1. clean Ir(111), Co atom (bonded to 4 C, and to 2 Ir of the surface) of intact adsorbed dicobalt hexacarbonyl tert-butylacetylene, surface coverage 0.63 nm⁻²: RPBE ΔSCF on r²SCAN+rVV10 geometries (remark: not checked against measurements; partly dissociated, with a bond stretched by over 18%; at best metastable, as a reacted form is lower; less sure for a transition metal in a compound) core-level Co 2p3/2 binding-energy shift (relative to Co bonded to 5 C and Co in gaseous CCTBA, after adding the adsorbate-free surface's work function) -2.52 eV
2. clean Co(0001), surface Co atom (bonded to 9 Co, and to Cl of the adsorbate; 0.1 Å above the adsorbate-free surface's top heavy atom; one of 8 alike) beside the adsorbed product of the step TaCl5 → TaCl4* + Cl*, surface coverage 1.19 nm⁻²: r²SCAN ΔSCF on r²SCAN+rVV10 geometries (remark: its lab check passed, but had no case like this; the product may have lower forms; about the mean of a spin-split line) Co 2p3/2 CLS relative to the substrate component -0.17 eV, Co 2p3/2 initial-state shift vs. the substrate line -0.15 eV, screening component of the substrate-referenced cobalt 2p3/2 binding-energy shift -0.02 eV